crystal  symmetry  case  theory  result
Fe6BSi2  P31m  neutral Si-on-Fe antisite (14-fold site), 27-atom cell, from the pure elements  r2SCAN  E_f 1.28 eV
monoclinic CsInP2Zn  C2/m, monoclinic  (010) slab, film 6.2 angstroms in thickness  LDA  EA 3.67 eV
monoclinic Hf2SiZn  P2_1/m, monoclinic  -  HSE06  near-Fermi-level density of states (DOS, window half-width ≈ 0.2 eV) 0.414 states/eV per atom
tetragonal Pd3Pt4Ru  I4/mmm, tetragonal  (100) slab, film 9.7 angstroms in thickness  r2SCAN  specific surface energy 2.12 J/m^2